{"compound": "tetragonal AgAlSiSe4", "space_group": "I-4", "method": "hybrid DFT (HSE06)", "energy of formation [eV/atom]": -0.66}
{"compound": "(1 1 0)-oriented tetragonal intermetallic Y3Pd2Al surface", "space_group": "P4/mmm", "system": "9.8 Å slab", "method": "DFT (r2SCAN)", "surface energy [J/m2]": 1.12}
{"compound": "Rb2AgRhCl6 (rubidium silver rhodium chloride)", "system": "slab cut parallel to the (10-10) plane, ~12 Å thick, indexed on the ordered crystal's axes", "method": "DFT-PBEsol", "calculated band gap [eV]": 1.39}
{"compound": "cubic intermetallic CaMgAl4", "space_group": "F-43m", "system": "yttrium substituting for calcium (Y(Ca)), substitution level 1/8", "method": "SCAN", "remark": "doubtful: it includes the strain energy of another functional's geometry", "substitution energy [eV]": -0.75}
{"compound": "monoclinic intermetallic Ag6Zn6Sn", "space_group": "C2/m", "system": "copper substituting for silver (Cu(Ag)) (site 3 of 3), substitution level 1/12", "method": "DFT-PBEsol", "substitution energy [eV]": 0.28}
{"compound": "monoclinic Cu2NiGeO5", "space_group": "C2/m", "method": "DFT-PBEsol", "remark": "doubtful: a reported test of magnetic order or of stability may not show what is said of it", "net moment [μB/atom]": 0.23}
{"compound": "Hf2Zr2S5Se3", "space_group": "P3m1", "system": "neutral S interstitial, 36-atom cell, from the pure elements", "method": "r2SCAN+D3(BJ)", "defect formation energy [eV]": 1.10}
{"compound": "stannite-type Cu2HgSnTe4", "system": "zirconium substituting for mercury (Zr(Hg)), substitution level 1/4", "method": "DFT (r2SCAN)", "substitution energy [eV]": -0.65}
{"compound": "tetragonal Mg3In2Ge3N8", "space_group": "P-4", "method": "r2SCAN-L", "calculated widest gap near the Fermi level [eV]": 1.625, "calculated gap between filled and empty levels [eV]": 1.625}
{"compound": "orthorhombic GaAlS3 (gallium aluminum sulfide)", "space_group": "Pnma", "system": "(0 1 0) slab, 5.3 Å slab", "method": "HISS", "ionization energy [eV]": 7.58}
{"compound": "cubic intermetallic V7Rh", "space_group": "Im-3m", "system": "gold substituting for rhodium (Au(Rh)), substitution level 1/4", "method": "HSE12", "density of states within about 0.4 eV of the Fermi level [states/eV per atom]": 0.755}
{"compound": "(1 0 0)-oriented tetragonal Cs2MoOBr5 surface", "space_group": "I4mm", "system": "3.7 Å slab", "method": "HISS", "largest spin moment on one atom [μB]": 0.506}
{"compound": "(1 0 1)-oriented tetragonal intermetallic CuInSn surface", "space_group": "P4_2/mmc", "system": "3.6 Å slab", "method": "DFT-PBEsol", "work function [eV]": 4.18}
{"compound": "tetragonal intermetallic RhNiAl2", "space_group": "P4/mmm", "method": "PBEsol+DMFT", "largest lasting moment of a d shell in the paramagnet [μB]": 0.088, "largest instantaneous moment of a d shell [μB]": 1.096}
{"compound": "rhombohedral Sn2Te3 (tin telluride)", "space_group": "R-3m", "method": "rVV10", "volume [Å³/atom]": 33.3}
{"compound": "Ga3PAsSb", "space_group": "P-4m2", "method": "HSE03", "calculated widest gap near the Fermi level [eV]": 0.858, "calculated gap between filled and empty levels [eV]": 0.858}
{"compound": "tetragonal intermetallic Ni3CuAl2", "space_group": "P4/mmm", "system": "neutral nickel on the copper site (Ni(Cu)), supercell size: 24 atoms, reference: pure elements", "method": "DFT (LDA)", "remark": "doubtful: it includes the strain energy of another functional's geometry", "defect formation energy [eV]": 0.16}
{"compound": "(1 0 0)-oriented orthorhombic In3PAs2 surface", "space_group": "Imm2", "system": "4.3 Å slab", "method": "vdW-DF-C09", "ionization energy [eV]": 5.22}
{"compound": "α-strontium metasilicate", "system": "barium substituting for strontium (Ba(Sr)) (site 1 of 2), substitution level 1/6", "method": "hybrid DFT (HSE06)", "remark": "doubtful: it includes the strain energy of another functional's geometry", "substitution energy [eV]": 0.19}
{"compound": "monoclinic Al2S2Te", "space_group": "C2/m", "method": "rev-vdW-DF2", "hole mass (harmonic mean over directions) [m_e]": 0.358, "shear modulus (Hill average) [GPa]": 16.82, "Young's modulus (Hill average) [GPa]": 42.49, "highest zone-centre vibration of the computed cell [cm⁻¹]": 460.4, "Poisson's ratio (Hill average)": 0.263}
{"compound": "Zr4C2SbS", "space_group": "P-6m2", "method": "DFT (LDA)", "density of states within about 0.4 eV of the Fermi level [states/eV per atom]": 0.393}
{"compound": "Ca2Pt3AlGe4", "space_group": "P-4m2", "system": "neutral Pt vacancy (4-fold site), 30-atom cell, from the pure elements", "method": "DFT (LDA)", "remark": "doubtful: it includes the strain energy of another functional's geometry", "defect formation energy [eV]": 1.93}
{"compound": "orthorhombic YAlGeO5", "space_group": "Pbam", "system": "magnesium substituting for aluminum (Mg(Al)), substitution level 1/4", "method": "hybrid DFT (HSE06)", "calculated widest gap near the Fermi level [eV]": 3.861, "calculated gap between filled and empty levels [eV]": 1.916, "net spin moment of the cell [μB]": 1, "largest spin moment on one atom [μB]": 0.446}
{"compound": "monoclinic SiSn", "space_group": "Pm", "system": "arsenic substituting for tin (As(Sn)) (site 3 of 6), substitution level 1/12", "method": "MACE-MPA-0 (machine-learned potential)", "substitution energy [eV]": -0.42}